According to DFT (PBEsol), antiperovskite SnCa3O (space group Pm-3m, no. 221) (on the lattice of Ca3PbO) has a mean distance to the nearest neighbour of 2.601 Å and a mean distance from the Sn site to its 12 nearest neighbours of 3.396 Å. According to DFT (PBEsol), NdCsTe2 (space group R-3m, no. 166) has a density of states within about 0.2 eV of the Fermi level of 1.690 states/eV per atom, a mean Fermi velocity of 0.526 10⁵ m/s, a spin polarisation near the Fermi level of 99.77 % and a largest spin moment on one atom of 2.988 μB. According to DFT (PBEsol), a sheet of MoS2 (+1.5% uniaxial strain along a shortest lattice vector) has a lowest optical phonon at the zone centre (negative if imaginary) of 282.2 cm⁻¹. At the DFT (r2SCAN) level, Ga2ScYN4 (space group Cm, no. 8) shows a mean distance from the Ga site to its first shell of neighbours of 2.195 Å. According to MACE-MPA-0+D3(BJ) (machine-learned potential), Ge2CO6 (space group C2) (remark: without LO-TO splitting) has a highest zone-center phonon frequency of 970 cm⁻¹. According to SevenNet-0+D3(BJ) (machine-learned potential), InGa7Te8 (space group P3m1) has a formation energy of -0.3 eV per atom. At the DFT (PBEsol) level, Ge2HfSiN4O2 (space group P1, no. 1) (-1% uniaxial strain along [010]) shows a hole mass (harmonic mean over directions) of 4.063 m_e. At the PBE+D3(BJ) level, AlGaNAs (space group Pmm2, no. 25) (on the lattice of GaAlNP) shows a density of states within about 0.2 eV of the Fermi level of 0.142 states/eV per atom. At the PBE+D3(BJ) level, Mo3ReS8 (space group Imm2) (at 3 GPa) shows a longest distance from Re to its first shell of neighbours of 2.396 Å and a change in volume of -4.756 %. At the EAM (force field) level, AgMo (space group P21/m, no. 11) (remark: doubtful) shows a shear modulus (Hill average) of 37.06 GPa, a Young's modulus (Hill average) of 101.2 GPa, a Poisson's ratio (Hill average) of 0.365, a longitudinal speed of sound in a polycrystal of 4.240 km/s, a transverse speed of sound in a polycrystal of 1.956 km/s and an elastic Debye temperature of 252.8 K. According to DFT (r2SCAN), a two-dimensional structure of vanadium(III) oxychloride (+2% biaxial strain in its plane) has an electron affinity of 5.6 eV. According to MACE-MPA-0 (machine-learned potential), Ti3GeO8 (space group P3m1) (+1% biaxial strain in the (11-20) plane) has a volume of 24 Å³ per atom. At the HSE06@PBE level, ordered Cd0.5Mg0.5CS3 (space group R-3, no. 148) (+1% biaxial strain in the (0001) plane, other dimensions held) shows a calculated band gap of 1.8 eV. At the rigid-ion Morse (force field) level, m-lithium zirconate shows a volume of 10 Å³ per atom. According to DFT (r2SCAN), CdTlAg4La2 (space group P4/mmm, no. 123) (+1.8% shear strain between [001] and [110]) has a density of states within about 0.2 eV of the Fermi level of 0.650 states/eV per atom, an energy relative to the unstrained cell of 0.366 meV/atom and a shear stress of 0.242 GPa. According to RPBE, palladium(II) selenide (space group P42/m, no. 84) (-3.6% uniaxial strain along [110], other dimensions held) has a density of states within about 0.4 eV of the Fermi level of 0.196 states/eV per atom. At the GW (G0W0 from PBE) level, rutile tin dioxide (+2% biaxial strain in the (001) plane, other dimensions held) shows a calculated band gap of 1.3 eV. In the lab, unstrained SnO2 (rutile, P42/mnm) shows a band gap of 3.7 eV (0 K). According to DFT (r2SCAN), ordered Zn3Ga0.5Al1.5O6 (space group Cm, no. 8) has a mean electron effective mass of 0.29 electron masses. According to DFT (PBEsol), InGaO3 (space group Cm) (+1.5% uniaxial strain along [010], other dimensions held) has a mean distance to the nearest neighbour of 1.946 Å, a shortest distance from O to its first shell of neighbours of 1.856 Å and a longest distance from O to its first shell of neighbours of 2.208 Å. According to Stillinger-Weber (force field), ordered Cd0.25Hg0.25Zn0.5Te (space group R3m, no. 160) (+1.5% biaxial strain in the (0001) plane) has an energy relative to the unstrained cell of 3.881 meV/atom and a mean in-plane stress, positive in tension of 1.326 GPa. According to HSE06@PBE, HfSn2S6 (space group P-3m1, no. 164) (-3% biaxial strain in the (0001) plane) has a calculated band gap of 1.8 eV. At the DFT (r2SCAN) level, rock-salt hafnium nitride (space group Fm-3m, no. 225) shows an elastic constant C44 of 127.6 GPa, a Poisson's ratio (Hill average) of 0.258, a longitudinal speed of sound in a polycrystal of 6.090 km/s, a transverse speed of sound in a polycrystal of 3.477 km/s and an elastic Debye temperature of 510.0 K. As measured, HfN (Fm-3m) has a C44 of 150 GPa (rock salt), a Poisson's ratio of 0.25 (cubic) and a Debye temperature of 291 K (NaCl type, 298 K, diffraction, X-ray Debye-Waller factors). At the HSE06@PBE level, ordered Mg0.5Zn0.5HfO3 (space group R3, no. 146) shows a calculated band gap of 6.6 eV. According to PET-MAD-S 1.6 (machine-learned potential), CsCl-type AgLa (space group Pm-3m) (+1% biaxial strain in the (001) plane) (remark: without LO-TO splitting) has a highest zone-center phonon frequency of 91 cm⁻¹.